DFT results

[PBEsol] tetragonal WAu4 (I4/m, tetragonal), -1% uniaxial strain along [100]: strain energy E_s = 0.384 meV per atom, applied uniaxial stress (σ > 0 for tension) = -0.691 GPa
[MACE-MPA-0 (machine-learned potential)] tetragonal K5PdAgO2 (P4/mmm, tetragonal), +2% uniaxial strain along [001], other dimensions held: strain energy E_s = 1.685 meV per atom, applied uniaxial stress (σ > 0 for tension) = 0.813 GPa
[PET-OMAD-S (machine-learned potential)] orthorhombic Pt2Al (Pmma, orthorhombic), -1.5% biaxial strain in the (001) plane: strain energy E_s = 7.682 meV per atom, average in-plane stress (tensile positive) = -5.715 GPa
[PET-OMAD-S (machine-learned potential)] rhombohedral Zr2Co3Ni (R-3m, rhombohedral), +0.75% biaxial strain in the (10-10) plane: strain energy E_s = 1.518 meV per atom, average in-plane stress (tensile positive) = 2.403 GPa
[PET-OMat-S (machine-learned potential)] monoclinic gallium niobate (C2/m, monoclinic), +1.5% uniaxial strain along [100]: strain energy E_s = 1.262 meV per atom, applied uniaxial stress (σ > 0 for tension) = 2.085 GPa
[MACE-MPA-0 (machine-learned potential)] orthorhombic Au7AgCuSn3 (Imm2, orthorhombic), -1.2% uniaxial strain along [010]: strain energy E_s = 0.227 meV per atom, applied uniaxial stress (σ > 0 for tension) = -0.314 GPa
[PET-MAD-S 1.6 (machine-learned potential)] tetragonal ordered Ta0.5Nb0.5W3 (P4/mmm, tetragonal), +2% biaxial strain in the (001) plane: strain energy E_s = 14.41 meV per atom, average in-plane stress (tensile positive) = 6.871 GPa
[BEEF-vdW] tetragonal Rb2SbSeCl5 (I4mm, tetragonal), +2.25% shear strain between [110] and [001]: strain energy E_s = 0.379 meV per atom, stress in shear = 0.163 GPa
[PET-OMat-S (machine-learned potential)] orthorhombic MoPtGa (Cmmm, orthorhombic), +1% uniaxial strain along [100]: strain energy E_s = 0.273 meV per atom, applied uniaxial stress (σ > 0 for tension) = 0.471 GPa
[PBEsol] orthorhombic FeCoB2 (Amm2, orthorhombic), +3% biaxial strain in the (100) plane (remark: doubtful): strain energy E_s = 15.81 meV per atom
[PBEsol] orthorhombic SnPbGe4Si10 (Amm2, orthorhombic), +1.5% biaxial strain in the (010) plane, other dimensions held: strain energy E_s = 5.630 meV per atom, average in-plane stress (tensile positive) = 2.680 GPa
[r2SCAN] monoclinic Nb12WO33, +1% biaxial strain in the (100) plane: strain energy E_s = 2.188 meV per atom, average in-plane stress (tensile positive) = 2.486 GPa